Simulation summary

Task: estimate the vdW-DF-cx result for the (100) surface of HfCoNiSi2 [I-4m2] (3.7 Å film).
Answer: density of states within about 0.2 eV of the Fermi level 0.603 states/eV per atom